| Formula | Case | Theory | Remark | Vertical level above valence band of amorphous InGaZn4O7 (charge +2 to +1) [eV] | Relaxation energy after the vertical transition (charge +2 to +1) [eV] | Vertical level above valence band of amorphous InGaZn4O7 (charge +1 to +2) [eV] | Relaxation energy after the vertical transition (charge +1 to +2) [eV] | Mass-weighted displacement ΔQ between the charge states (+2/+1) [amu^½ Å] |
|---|---|---|---|---|---|---|---|---|
| an O vacancy near the interface of amorphous HfO2 on amorphous InGaZn4O7 | 0.9 Å into the amorphous InGaZn4O7 from interface 2, at a site bonded to 1 Hf + 1 In + 2 Zn | hybrid DFT (HSE06) | one site in one model; the glass itself may hold the carrier; a nearby site is lower; a lower state of another sort isn't counted; not converged with the cell's size; a lower structure may be missing; this method missed its lab check; includes rebonding | 3.08 | 1.58 | 0.56 | 0.95 | 15.5 |